Calculated properties

Crystal, Symmetry, Method, Result
Ir5In, P-62m, PET-OMAD-S (machine-learned potential), polycrystalline shear modulus in the Voigt-Reuss-Hill approximation 115.0 GPa; modulus of elasticity (Hill average) 303.0 GPa; elastic modulus C11 448.3 GPa; elastic modulus C12 182.8 GPa; elastic modulus C13 184.7 GPa; elastic modulus C33 483.6 GPa
SrLa₂HfO₆, "R3, no. 146", MACE-MPA-0 (machine-learned potential), polycrystalline shear modulus in the Voigt-Reuss-Hill approximation 47.56 GPa; modulus of elasticity (Hill average) 124.2 GPa; elastic modulus C11 205.7 GPa; elastic modulus C12 106.1 GPa; elastic modulus C13 63.67 GPa; elastic modulus C33 128.8 GPa
Zn₂Hg₂SeTe₃, "P3m1, no. 156", MACE-MPA-0 (machine-learned potential), polycrystalline shear modulus in the Voigt-Reuss-Hill approximation 16.33 GPa; modulus of elasticity (Hill average) 43.25 GPa; elastic modulus C11 63.90 GPa; elastic modulus C12 33.65 GPa; elastic modulus C13 24.82 GPa; elastic modulus C33 73.88 GPa
ScPtAs, F-43m, MACE-MPA-0 (machine-learned potential), polycrystalline shear modulus in the Voigt-Reuss-Hill approximation 33.07 GPa; modulus of elasticity (Hill average) 90.88 GPa; elastic modulus C11 150.1 GPa; elastic modulus C12 105.4 GPa; elastic modulus C44 43.00 GPa; ν_VRH 0.374
Zn₄SeS₂Te, "Pmm2, no. 25", rVV10, polycrystalline shear modulus in the Voigt-Reuss-Hill approximation 16.35 GPa; modulus of elasticity (Hill average) 40.81 GPa; maximum zone-centre phonon frequency ω_max of the modelled cell 272.4 cm-1; ΔE_mix vs. Pmm2 Zn₄Se₃Te and Pmm2 Zn₄S₃Te 4.071 meV per atom; ν_VRH 0.248
Sc₂RuPd, "P4/mmm, no. 123", SevenNet-0 (machine-learned potential), polycrystalline shear modulus in the Voigt-Reuss-Hill approximation 18.72 GPa; modulus of elasticity (Hill average) 53.76 GPa; elastic modulus C11 174.2 GPa; elastic modulus C12 119.2 GPa; elastic modulus C13 124.2 GPa; elastic modulus C33 176.4 GPa
Ti2RhPdGa2, P-6m2, PET-OMAD-S (machine-learned potential), polycrystalline shear modulus in the Voigt-Reuss-Hill approximation 37.21 GPa; modulus of elasticity (Hill average) 103.4 GPa; elastic modulus C11 262.4 GPa; elastic modulus C12 143.5 GPa; elastic modulus C13 89.24 GPa; elastic modulus C33 236.1 GPa
Cu₅Si, "Cmmm, no. 65", SevenNet-0 (machine-learned potential), polycrystalline shear modulus in the Voigt-Reuss-Hill approximation 32.87 GPa; modulus of elasticity (Hill average) 91.35 GPa; ν_VRH 0.390; longitudinal sound velocity v_l (polycrystalline) 4.756 km/s; transverse sound velocity v_t of the polycrystalline aggregate 2.023 km/s; elastic-constant Debye temperature T_D 298.1 K
HfZr₃Ti₂N₆, "P-3m1, no. 164", PET-OMat-S (machine-learned potential), polycrystalline shear modulus in the Voigt-Reuss-Hill approximation 138.5 GPa; modulus of elasticity (Hill average) 349.5 GPa; elastic modulus C11 414.2 GPa; elastic modulus C12 142.3 GPa; elastic modulus C13 171.4 GPa; elastic modulus C33 400.9 GPa
Ag₂SiSe₃, "Imm2, no. 44", SevenNet-l3i5 (machine-learned potential), polycrystalline shear modulus in the Voigt-Reuss-Hill approximation 10.82 GPa; modulus of elasticity (Hill average) 30.16 GPa; ν_VRH 0.393; longitudinal sound velocity v_l (polycrystalline) 3.433 km/s; transverse sound velocity v_t of the polycrystalline aggregate 1.440 km/s; elastic-constant Debye temperature T_D 164.7 K
Rb3NaLiI5, Imm2, DFT-PBEsol, polycrystalline shear modulus in the Voigt-Reuss-Hill approximation 6.71 GPa; modulus of elasticity (Hill average) 17.29 GPa; maximum zone-centre phonon frequency ω_max of the modelled cell 275.4 cm-1; ΔE_mix vs. Immm Rb₃Li₂I₅ and Immm Rb₃Na₂I₅ 6.017 meV per atom; ν_VRH 0.289; longitudinal sound velocity v_l (polycrystalline) 2.388 km/s
Ba5CaSr3Mg3, Cmm2, PET-MAD-S 1.6 (machine-learned potential), polycrystalline shear modulus in the Voigt-Reuss-Hill approximation 7.74 GPa; modulus of elasticity (Hill average) 18.79 GPa; maximum zone-centre phonon frequency ω_max of the modelled cell 159.0 cm-1; ΔE_mix vs. P4/mmm Ba₂SrMg and P4/mmm Ca₂SrMg 7.340 meV per atom; ν_VRH 0.214; longitudinal sound velocity v_l (polycrystalline) 2.678 km/s
Ta₃RuN₄, "P-3m1, no. 164", PET-MAD-S 1.6 (machine-learned potential), polycrystalline shear modulus in the Voigt-Reuss-Hill approximation 179.1 GPa; modulus of elasticity (Hill average) 447.7 GPa; elastic modulus C11 469.5 GPa; elastic modulus C12 193.6 GPa; elastic modulus C13 185.1 GPa; elastic modulus C33 645.9 GPa
Pt₄Al₇Sn, "P-43m, no. 215", DFT-PBEsol, polycrystalline shear modulus in the Voigt-Reuss-Hill approximation 38.58 GPa; modulus of elasticity (Hill average) 105.8 GPa; maximum zone-centre phonon frequency ω_max of the modelled cell 316.2 cm-1; ΔE_mix vs. Fm-3m PtSn₂ and Fm-3m PtAl₂ 14.12 meV per atom; ν_VRH 0.372; longitudinal sound velocity v_l (polycrystalline) 4.714 km/s
V₃Re₂WP₆, "P-31m, no. 162", SevenNet-l3i5 (machine-learned potential), polycrystalline shear modulus in the Voigt-Reuss-Hill approximation 82.69 GPa; modulus of elasticity (Hill average) 219.5 GPa; maximum zone-centre phonon frequency ω_max of the modelled cell 425.5 cm-1; ΔE_mix vs. P-3m1 VWP₂ and P-3m1 VReP₂ 2.571 meV per atom; ν_VRH 0.327; longitudinal sound velocity v_l (polycrystalline) 5.910 km/s
Y₂W₂S₉, "P-1, no. 2", DFT-PBEsol, polycrystalline shear modulus in the Voigt-Reuss-Hill approximation 24.93 GPa; modulus of elasticity (Hill average) 63.86 GPa; ν_VRH 0.281; longitudinal sound velocity v_l (polycrystalline) 4.031 km/s; transverse sound velocity v_t of the polycrystalline aggregate 2.225 km/s